trigonal TiSi$_{2}$C$_{3}$ (P3m1, trigonal) by vdW-DF-cx -> theoretical smallest direct gap 1.146 eV
InScCu2O2Te2 (P4mm), at 5 GPa by hybrid DFT (HSE06) -> volume 16.6 Å³/atom
chalcopyrite ZnSiAs$_{2}$ (I$\bar{4}$2d, tetragonal) by DFT (PBEsol) -> volume 21.3 Å³/atom
Cu2InAlTe4 (I-42m) by DFT (LDA) (remark: doubtful: it includes the strain energy of another functional's geometry) -> energy of formation -0.25 eV/atom